{"formula": "hcp silver", "sg": "P63/mmc", "xc": "DFT-PBEsol", "near-Fermi-level density of states (DOS, window half-width ≈ 0.2 eV) [states/eV per atom]": 0.278, "mean carrier speed at the Fermi energy [10⁵ m/s]": 12.92, "Hill shear modulus [GPa]": 35.21, "E_Hill [GPa]": 96.14, "c11 [GPa]": 175.7, "c12 [GPa]": 106.8, "experimental value": "Ag (Fm-3m): shear modulus 28 GPa (approximate), Young's modulus 81 GPa"}
{"formula": "trigonal Ca3Tl2Cd", "sg": "P-3m1", "xc": "optB88-vdW", "bulk modulus B0 [GPa]": 33}
{"formula": "tetragonal Ta2RuCu", "sg": "I4/mmm", "xc": "WC", "near-Fermi-level density of states (DOS, window half-width ≈ 0.2 eV) [states/eV per atom]": 0.707, "mean carrier speed at the Fermi energy [10⁵ m/s]": 4.762}
{"formula": "rhombohedral KYO2", "sg": "R-3m", "xc": "WC", "V/N [A^3/atom]": 16}